Simulation summary

- interstitial H near the interfaces of the HfO2/SiO2 stack on Si(110), 2.7 Å into the amorphous SiO2 from interface 3, the second interface of SiO2 with HfO2, bonded to 1 O at charge +1, bonded to 1 Hf at charge -1: DFT (r2SCAN) (remark: one site in one model; one charge is only metastable; its depth differs with its charge; the same calculation in HSE06 missed its lab check) Et − Ev (+1/0), Si 1.85 eV, Et − Ev (0/-1), Si -0.35 eV
- lead interstitial in hydrogenated SiCN glass, 39 at.% hydrogen, EF = E_CBM − Eg/2: PBEsol on r2SCAN geometries (remark: not checked against measurements; the glass is a bond-switching model; no lower charge was tried) minimum-energy charge state q 0.00 e
- Y-substituted polar orthorhombic ZrO2 with Y on 6.25% of cation sites and 1.56% of the O sites vacant to compensate it, uniform switching through the tetragonal structure, (001) film, ε_biax = 0%, one quasirandom Zr30Y2O63 cell: HSE06 on r2SCAN+rVV10 geometries (remark: not checked against measurements) polarization reversal barrier 31.4 meV per formula unit
- low quartz (SiO2), interstitial Pt atom, most stable geometry for each charge state: hybrid DFT (HSE06) (remark: not checked against measurements) E_f(strained) − E_f(unstrained) for q = +2 at EF = E_VBM, hydrostatic ΔV/V0 = -1.5% 33 meV, E_f(strained) − E_f(unstrained) for q = +2 at EF = E_VBM, hydrostatic ΔV/V0 = +1.5% -19 meV, formation enthalpy change of the defect in charge state +2 with -2% equibiaxial strain in the (001) plane, Fermi energy at the valence-band edge 128 meV, strain-induced shift in formation energy for the lowest-energy defect orientation, uniaxial stress along [100], -1% strain, q = +2, EF = E_VBM 8 meV, strain-induced shift in formation energy for the lowest-energy defect orientation, uniaxial stress along [100], +1% strain, q = +2, EF = E_VBM -40 meV
- the gas-phase dissociative ionization e⁻ + PbH3 → PbH2⁺ (as loosely held pieces) + H + 2 e⁻: CCSD(T)//ωB97X-D3(BJ) (remark: not checked against measurements) thermochemical threshold at 0 K 7.99 eV
- decomposition of surface-bound CF2C(O)O to surface-bound CFC(O)O and fluorine adatom on Ir(111): harmonic transition-state theory on optB88-vdW//rev-vdW-DF2 (remark: the same calculation in rev-vdW-DF2 missed its lab check on barriers) log10 k_fwd (s⁻¹) at 200 °C 9.0, log10 k_fwd (s⁻¹) at 300 °C 9.8, log10 k_fwd (s⁻¹) at 400 °C 10.3, log₁₀(k_−1/s⁻¹), reverse step, per site with θ = 1 for each reacting adsorbate, T = 300 °C 8.0
- free-standing Hf0.5Zr0.5O2 slab (parent phase: polar orthorhombic Pca21, orientation: (001), cation layers: 6), polar axis c, Hf and Zr in alternate planes, with 2 × (OH⁻ added on the positive face and H⁺ added on the negative face) per 26 Å² cell, faces named by its polarization as cut: PBEsol on r2SCAN+rVV10 geometries (remark: not checked against measurements; the film left that phase as it relaxed, and what it became depends on the search; rough, as the bare film leaves this phase) reaction energy relative to the bare film per pair of charges added to the surfaces, with uptake of H2O (negative if favorable) -2.212 eV
- pristine (100) surface of TiN, reaction RuCp2 → Ru(C5H5)* + C5H5* (RuCp2 = bis(cyclopentadienyl)ruthenium), lateral cell area: 1.16 nm²: r2SCAN+rVV10 (remark: this method missed its lab check on barriers; a structure isn't fully relaxed) activation barrier from the adsorbed state 2.25 eV, transition-state level, with the zero of energy at the separated reactants 1.48 eV
- (010) YF3, reaction Y* + 3 F* + HI(g) → Y vacancy + YF2I(g) + HF(g) at a top Y atom (originally bonded to 8 F), lateral cell area of 1.66 nm²: rev-vdW-DF2//r2SCAN+rVV10 (remark: r2SCAN+rVV10 missed its lab check on which materials etch) overall reaction energy per atom removed 5.72 eV
- oxygen interstitial (O_i) in a-In-Ga-Zn-O with In:Ga:Zn = 1:4:1, at a site where it rests at charge 0 as a peroxide ion, with O bonded to Ga at 2.06 Å, In at 2.26 Å, Zn at 2.29 Å, and O bonded to Ga at 1.97 Å, In at 2.17 Å: hybrid DFT (HSE06) (remark: a learned potential made the glass; not checked against measurements, and a related check on crystals missed; a single hole may be bound too weakly; one site in one model) effective Hubbard correlation energy U of the defect -1.39 eV
- Ge–Ge bond scission by OH⁻ in water for the germanium model cluster GeH(GeH3)2–GeH3, 1 M etchant, +3 explicit H2O, direct reaction, no adduct formed: ωB97M-V/SMD//B3LYP-D4 (remark: this method missed its lab check) G_rel of the reactant complex (RC) at 25 °C, with the infinitely separated reactants set to zero 29.0 kJ mol⁻¹, Gibbs free energy of the intermediate (bond cleaved, new group on the central atom) relative to the separated reactants at 25 °C 86.5 kJ mol⁻¹, ΔG of TS2 vs. separated reactants (H transfer, 25 °C) 115.6 kJ mol⁻¹, relative Gibbs energy of the post-reaction complex (25 °C, separated reactants as zero) 41.1 kJ mol⁻¹
- Mg-doped m-ZrO2 (P21/c), 9.38 cat% Mg, with 4.69% compensating O vacancies, zero external stress, random alloy modelled by one Zr29Mg3O61 SQS: r2SCAN+rVV10 (remark: not checked against measurements) BH 180 GPa, arithmetic mean of the Voigt and Reuss shear moduli 83 GPa
- cleavage of the MoO2(OH)–OH bond in gas-phase MoO2(OH)2: CCSD(T)//ωB97X-D3(BJ) (remark: not checked against measurements; some of this molecule's thresholds have a large triples correction) bond dissociation energy D_0 4.61 eV
- HfO2 (Pca2₁), (101) film, in-plane biaxial strain -1%, best (lowest) unconstrained path found for reversing P in 32 f.u.: r2SCAN+rVV10 (remark: not checked against measurements) polarization reversal barrier 56.6 meV per formula unit
- antiparallel BL SnS2 in the AbC AcB → AbC BaC sliding transition, at 2 GPa vertical pressure, sites listed from the bottom up, capitals for anions: DFT (LDA) (remark: not checked against measurements) shear domain wall energy (Frenkel-Kontorova model) 1.169 eV/nm, tensile domain wall energy (Frenkel-Kontorova model) 1.897 eV/nm, tensile domain-wall width w from the Frenkel-Kontorova (FK) model 3.69 nm
- gas-phase dissociative ionization e⁻ + AlMeBr → AlBr⁺ + CH3 + 2 e⁻: ωB97M-V//ωB97X-D3(BJ) (remark: not checked against measurements) thermochemical threshold at 0 K 10.44 eV